First-principles data

Task: estimate the GGA-PBEsol result for a neutral Se self-interstitial in MgCd5S3Se3 (Pm, #6) (24-atom host supercell, chemical potentials taken from the elemental phases).
Answer: E_f 1.68 eV

Q: What does WC give for the ordered Mg0.5Zn0.5O (11-20) surface (P3m1, #156) (slab thickness = 4.9 Å)?
A: The EA is 3.11 eV.

Task: estimate the GGA-PBEsol result for the ferroelectric orthorhombic ZrO2 (100) surface (slab thickness = 8.0 Å).
Answer: EA 3.47 eV
In the lab, ZrO2 (phase not stated) shows an electron affinity of 2.4 eV.

Q: What does GGA-PBE give for the (110) surface of LaH3 (Fm-3m) (7.8 Å film)?
A: The ionization energy is 2.69 eV.

Task: estimate the GGA-PBE result for the bcc Li (110) surface (slab thickness = 7.3 Å).
Answer: E_vac − E_F 3.34 eV
When Li (Im-3m) is measured, the work function is 3 eV.

Q: What does PBE+D3(BJ) give for an In substitutional on Zr in ZrWS4 (P-6m2, #187) (sublattice concentration 1/4)?
A: The substitution energy is 3.90 eV.

Q: What does BLYP give for a neutral Al interstitial in InAlN2 (P3m1) (36-atom cell)?
A: The calculated max. energy gap near E_F is 0.873 eV and the calculated E_gap (HOMO-LUMO) is 0.000 eV.
Experimentally, Al0.5In0.5N (alloy, wurtzite, P63mc) has an optical gap of 2.56 eV (film, sputtered on sapphire, degenerate n-type 10^20-10^21 cm-3, Burstein-Moss shifted).

Q: What does GGA-PBEsol give for W2MoSi6 (Fmmm, #69)?
A: The softest optical mode frequency at q = 0 (negative if unstable) is 138.7 cm⁻¹.

Task: estimate the PET-OMat-S (machine-learned potential) result for AuAlC2N4 (C2/m).
Answer: B_0 88 GPa

Q: What does GGA-PBEsol give for a Zn substitutional on In in HgIn (R-3m, #166) (+2.4% biaxial strain in the (0001) plane, 1/16 doping)?
A: The substitution energy is 0.39 eV.

Task: estimate the GGA-PBE result for C14 SrMg2 (P63/mmc, #194).
Answer: mean density of states in a window of roughly ±0.4 eV centred on E_F 0.741 states/eV per atom

Q: What does r²SCAN give for the chalcopyrite CuGaSe2 (110) surface (slab thickness = 3.9 Å)?
A: The ionization energy is 5.73 eV.

Q: What does PBEsol+U give for the (100) surface of CrSnO4 (Cmmm) (9.8 Å film)?
A: The E_vac − E_F is 7.40 eV.

Q: What does r2SCAN0 give for a neutral vacancy on the Hf sublattice (site 2 of 2) in ordered Sn0.5Ge0.5HfO4 (Cmm2, #35) (24-site supercell) (remark: doubtful)?
A: The calculated max. energy gap near E_F is 1.497 eV.

Task: estimate the GGA-PBE result for the MoSi2-type Ti2Zn (110) surface (I4/mmm, #139) (slab thickness = 6.4 Å).
Answer: calculated bandgap 0.00 eV

Q: What does AM05 give for the CoNiSi2 (001) surface (P21, #4) (slab thickness = 13.3 Å) (remark: doubtful: it includes the strain energy of another functional's geometry)?
A: The surface energy per unit area is 1.72 J m⁻².

Q: What does GGA-PBEsol give for PdCu3 (P4/mmm) (under -2% of biaxial strain in the (001) plane)?
A: The mean density of states in a window of roughly ±0.4 eV centred on E_F is 0.340 states/eV per atom.

Q: What does GGA-PBE give for a neutral Ge antisite on the Pt site in PtPd3Ge4 (Pm, #6) (32-site supercell)?
A: The average outward displacement of the defect's nearest neighbors is 0.052 angstrom and the greatest distance moved by any host atom is 0.141 angstrom.

Q: What does GGA-PBEsol give for the AgBi2S3Br (010) surface (P21/m, #11) (slab thickness = 4.0 Å)?
A: The ionization energy is 5.41 eV.

Task: estimate the r2SCAN+rVV10 result for the MnP-type PdGe (010) surface (Pnma, #62) (slab thickness = 3.6 Å).
Answer: calculated bandgap 0.00 eV

Task: estimate the LDA result for the ScZnInO4 (11-20) surface (R3m, #160) (slab thickness = 3.4 Å).
Answer: EA 4.19 eV

Task: estimate the r²SCAN result for KLaTi2O6 (I-42m, #121).
Answer: formation enthalpy -3.31 eV atom⁻¹

Q: What does LDA give for the Na2LiSn (10-10) surface (P63/mmc, #194) (slab thickness = 4.3 Å)?
A: The mean density of states in a window of roughly ±0.2 eV centred on E_F is 0.669 states/eV per atom.

Task: estimate the GGA-PBE result for the ordered Sn0.25Si0.75 (11-20) surface (P3m1, #156) (hydrogen-terminated film, 4.1 Å thick).
Answer: ionization energy 5.50 eV